Simulation summary

When rhombohedral HgIr₃La₂ (R-3m, rhombohedral) is calculated with optB88-vdW, the near-Fermi-level density of states (DOS, window half-width ≈ 0.4 eV) is 0.720 states/eV per atom.
When a two-dimensional (2D) nanosheet of Cl₂O₂Os is calculated with PBEsol+SOC, the near-Fermi-level density of states (DOS, window half-width ≈ 0.4 eV) is 0.666 states/eV per atom.
We ran OFR2 on Lu_Yb in cubic Laves phase Ir₂Yb (1 out of 8) and found that its near-Fermi-level density of states (DOS, window half-width ≈ 0.4 eV) is 0.797 states/eV per atom.
We ran r²SCAN+SOC on Y_Hf in cubic Hf₃NZn₃ (Fd-3m, cubic) (1 out of 12) (remark: doubtful: the average over energy may be far from the value at the Fermi level itself, and can even change the other way) and found that its near-Fermi-level density of states (DOS, window half-width ≈ 0.4 eV) is 0.540 states/eV per atom.